{"formula": "dangling bond on a Si atom with two Si-Ge bonds and one Si-O bond near the interface of a HfO2/SiO2 gate stack on Si0.75Ge0.25(001) pseudomorphically strained to Si", "case": "0.4 Å into the Si0.75Ge0.25 from interface 4, the lower (001) face of Si0.75Ge0.25 against SiO2, total charge 0, reaction: among the atoms of Si-Cl + H2O, a step that breaks Si-Cl and forms Si-O, Hf-Cl and Cl-H", "xc": "RPBE", "remark": "one path at one site in one model; a more direct path may be much lower; not checked against measurements", "energy of the transition state relative to the neutral passivated site alone and H2O in the gas [eV]": 1.12}